DFT results

hydroxylated wurtzite ZnO(0001), with 5.6 bridging OH per nm², surface Zn atom (bonded to 4 O; 1.2 Å below the adsorbate-free surface's top heavy atom; one of 3 alike) beside the adsorbed product of the step O-H* + WF6 → O-WF5* + HF, coverage 0.92 per nm² by HSE06 ΔSCF on r2SCAN+rVV10 geometries (remark: its lab check passed, but had no case like this; the slab has an unscreened polarization field; the slab's own field lowers the top's lines by roughly 0.2 eV against the substrate's; its calibration, in a metal, may not carry over; the product may have lower forms) => Zn 2p3/2 binding energy (referenced to the vacuum level of the adsorbate-free surface, calibrated to one measured line) 1024.69 eV
clean amorphous InGaZnO4, surface Zn atom (bonded to 3 O, and to Cl of the adsorbate; 1.6 Å below the adsorbate-free surface's top heavy atom) beside intact adsorbed TiCl4, 0.86 nm⁻² coverage by HSE06 ΔSCF on r2SCAN+rVV10 geometries (remark: its lab check passed, but had no case like this; one small patch, and a learned potential made the glass; its calibration, in a metal, may not carry over) => Zn 2p3/2 binding energy (referenced to the vacuum level of the adsorbate-free surface, calibrated to one measured line) 1027.83 eV